Calculated properties

monoclinic Sn5CdTe6 (space group C2/m, No. 12)
functional: PET-MAD-S 1.6 (machine-learned potential)
volume: 32 Å³/atom